First-principles data

polar orthorhombic Hf₀.₅Zr₀.₅O₂ (space group 29) with cation-site Ba at 3.12% and compensating O vacancies on 1.56% of the O sublattice, (111) film, -1% biaxial strain, Zr₁₆Hf₁₅BaO₆₃ SQS cell, single domain, axis 1 = long axis, axis 3 ∥ P (fluorite reference) | r2SCAN+rVV10 (remark: not checked against measurements) | elastic stiffness C11 398 GPa | elastic stiffness C22 370 GPa | elastic stiffness C33 365 GPa | elastic stiffness C23 121 GPa | elastic stiffness C13 121 GPa | elastic stiffness C12 153 GPa
NiCp2 adsorbed on a free monolayer of MoS2, adsorbed as the whole molecule, 0.72 per square nanometre | r2SCAN+rVV10 (remark: not checked against measurements) | adsorption energy, negative when adsorption is favourable -0.56 eV
low-density a-InGaZnO₄ model with ρ = 4.75 g·cm⁻³, H atom (of a hydroxyl; nearest O at 0.972 and 2.45 Å; its O has Zn at 1.94 Å (which has 4 O), Zn at 2.13 Å (3 O), In at 2.17 Å (6 O)) at interstitial H (charge -1; as a hydroxyl; nearest metals Zn at 2.4 Å, In at 2.5 Å, Zn at 2.5 Å, Zn at 2.9 Å and Ga at 3.1 Å) | r2SCAN meta-GGA (remark: such values missed their lab check, which had only other elements; a learned potential made the glass; metals trap two of the electrons, and in HSE06 such forms are almost never as stable as charge +1) | ²H QCC (C_Q) 0.280 MHz | ηQ 0.04
monoclinic HfO₂ (P2₁/c), (V_Hf + Hᵢ) complex, charge -1, at a 3-fold site of O, C1 symmetry, atom: the defect's O, with 1 O and 2 Hf as neighbours | r2SCAN meta-GGA (remark: the structure may be metastable in r2SCAN; the structure changed as it relaxed) | largest eigenvalue of the on-site force-constant matrix (all other atoms held fixed) 30.1 eV/Å² | self-force constant along the middle principal axis with the rest of the lattice frozen 17.9 eV/Å² | on-site force constant along the softest direction (all other atoms fixed) 4.54 eV/Å²